First-principles data

Si, Cr–Ga complex (Cr_i–Ga_Si), charge +1, spin 2, about Cs symmetry, nucleus: Si with 3 Si at 2.35 to 2.38 Å, 1 Ga at 2.53 Å and 1 Cr at 2.66 Å, 2.66 Å from the atom with the most spin, mean of 2 alike | PBEsol on HSE06 geometries (remark: the isotropic part lacks core polarization) | isotropic ²⁹Si hyperfine parameter A_iso: 4.65 MHz | ²⁹Si anisotropic HFCC A_aniso (A∥ = A_iso + 2A_aniso): 1.99 MHz
CaF2 (Fm-3m), Au substituting for Ca | r2SCAN with HSE06 band edges (remark: a further charge may be stable; this method missed its lab check) | q_min (lowest stable charge state): -3 e
CH3CCHC(ads) → CH2CCHC(ads) + H(ads) on RuAl(110) with mixed Al/Ru termination | r2SCAN+rVV10//rev-vdW-DF2 (remark: not checked against measurements; the slab's lower magnetic state isn't used) | ΔE_r (each adsorbed species calculated separately): -0.25 eV
an extra C atom in amorphous W4N, in one cell, at the highest saddle of the easiest endless path, with nearby atoms W 1.94, W 1.96, W 2.22, W 2.28, W 2.30 Å away, without zero-point energy | DFT-r2SCAN (remark: not checked against measurements; the glass itself settled at a site, which makes this unsure; a cell of the glass isn't fully settled; the settled glass's own saddles weren't calculated, which makes the barrier unsure; a most stable site has a host atom moved to another place, and a lower one may have been missed; for H in metallic glasses such barriers are mostly above the measured ones; a learned potential made the glass) | energy barrier to diffusion E_diff: 2.48 eV
GaAs, vacancy–C complex (V_As–C_As), charge state +1, total spin 1/2, point group approx. Cs | DFT-HSE06 (remark: this charge is never the stable one) | total net spin on arsenic atoms: 0.23 electrons | total net spin on carbon atoms: 0.00 electrons | total net spin on gallium atoms: 0.77 electrons
wurtzite CdS (P63mc) with In on 2.78% of the Cd sites (5.5×10²⁰ cm⁻³), periodic array of neutral dopants, at the undoped r2SCAN+rVV10 lattice, no spin-orbit coupling | DFT-r2SCAN (remark: the same calculation in HSE06 missed its lab check) | calculated doping-induced band gap change between the host-like band edges: -0.072 eV
clean hexagonal La2O3(0001), F atom (bonded to 3 La of the surface; F-surface La 2.46 to 2.59 Å) of reacted XeF2 (split into Xe (on La) and 2 × F (on La)), at a coverage of 0.83/nm² | r2SCAN on r2SCAN+rVV10 geometries (remark: other products may be lower) | Bader effective charge of fluorine in the ground state: -0.82 e
shorted capacitor of polar (Pca21) Hf0.5Zr0.5O2 (001) on Ti-ended TiN(111) and under RuAl(110), 8 cation planes thick, ordered alloy, rock-salt TiN and CsCl-type RuAl strained to fit the film, abrupt single-domain model, polarization counted from cubic fluorite, polarized toward the top interface | spin-polarized r2SCAN+rVV10 on geometries relaxed without spin (remark: the same calculation in HSE06 missed its lab check) | Schottky barrier for electrons Φ_Bn (P away from the contact): 1.02 eV | Φ_n (P pointing toward the interface): 1.83 eV | E_F − E_V at the interface that the polarisation points away from: 3.62 eV | p-type Schottky barrier with polarisation pointing towards the interface: 2.80 eV